{"formula": "CuTe", "sg": "P4/nmm", "xc": "r²SCAN+rVV10", "DOS within ~0.2 eV of EF [states/eV per atom]": 0.504, "average Fermi velocity [10⁵ m/s]": 5.893}
{"formula": "tetragonal ordered Mg₀.₂₅Cd₀.₂₅Hg₀.₅S", "sg": "P4mm", "xc": "BEEF-vdW", "DOS within ~0.2 eV of EF [states/eV per atom]": 0.304}
{"formula": "D022 TiAl₃", "sg": "I4/mmm", "xc": "r²SCAN+SOC", "DOS within ~0.2 eV of EF [states/eV per atom]": 0.410}
{"formula": "tetragonal Pt₂CoAl₃", "sg": "P4/mmm", "xc": "DFT (PBEsol)", "DOS within ~0.2 eV of EF [states/eV per atom]": 0.538, "arithmetic mean of the Voigt and Reuss shear moduli [GPa]": 66.74, "Young's modulus E in the Hill approximation [GPa]": 180.3, "c11 [GPa]": 276.2, "c12 [GPa]": 149.1, "c13 [GPa]": 180.8}
{"formula": "tetragonal TaCo₄Al₅", "sg": "P4/mmm", "case": "-0.5% biaxial strain in the (001) plane", "xc": "r2SCAN meta-GGA", "DOS within ~0.2 eV of EF [states/eV per atom]": 0.387, "elastic strain energy [meV atom⁻¹]": 0.693, "average in-plane stress (σxx + σyy)/2 (tensile > 0) [GPa]": -1.796}
{"formula": "tetragonal Lu₄ZrAg₅", "sg": "P4/mmm", "case": "+5.4% shear strain between [001] and [110]", "xc": "r2SCAN meta-GGA", "DOS within ~0.2 eV of EF [states/eV per atom]": 0.752, "elastic strain energy [meV atom⁻¹]": 8.056, "shear stress [GPa]": 2.259}
{"formula": "monoclinic NiRh₇Pd₂", "sg": "C2", "case": "+0.8% biaxial strain in the (001) plane", "xc": "r2SCAN meta-GGA", "DOS within ~0.2 eV of EF [states/eV per atom]": 1.365, "DOS spin polarization near EF [%]": -2.95, "max. atomic spin moment ms [μ_B]": 0.983}
{"formula": "orthorhombic Zr₄Ti₂WBi", "sg": "Amm2", "xc": "r²SCAN+SOC", "DOS within ~0.2 eV of EF [states/eV per atom]": 0.782}